Calculated properties

## BPSG oxide with atomic ratios B/Si = 3/14 and P/Si = 2/14 (simulation cell Si28B6P4O75), reaction P-O + H2O → P-OH + H-O of one molecule with one P-O bond, product structure for a typical bond of length 1.56 Å, where the P under attack has 4 O neighbors and the departing O has 1 P and 1 Si, at 147° to the bond
r2SCAN+rVV10 results
remark: the glass is a bond-switching model
distance from the attacked P to the leaving O: 3.20 Å
distance from the attacked P to the molecule's O: 1.56 Å
distance from the molecule's O to the transferred H: 3.84 Å
distance from the leaving O to the transferred H: 0.99 Å

## P-doped silica glass (PSG, atomic P/Si = 1/8, Si32P4O74 supercell), reaction P-O + H2 → P-H + H-O of one molecule with one P-O bond, at one 1.58 Å bond picked for a low transition state, with the attacked P bonded to 4 O, and the leaving O to 1 P and 1 Si at an angle of 143° to the bond, in the product
r2SCAN+rVV10 results
remark: the glass is a bond-switching model
distance from the attacked P to the leaving O: 3.40 Å
distance from the attacked P to the molecule's attacking H: 1.39 Å
distance from the molecule's attacking H to the transferred H: 4.97 Å
distance from the leaving O to the transferred H: 0.98 Å